SrCaSi (Pnma) by r2SCAN → magnetic moment 0.0 Bohr magnetons per atom
Li4Ti2V3O10 (P-1) by r2SCAN+U → average volume per atom 9 Å3/atom
ScRh4Si2 (Pnma), (001) surface by r2SCAN → work function Φ 4.6 eV
CaMg$_{7}$Ni$_{16}$O$_{32}$ (I$\bar{4}$2m, #121) by r2SCAN+U → enthalpy of formation -1.6 eV per atom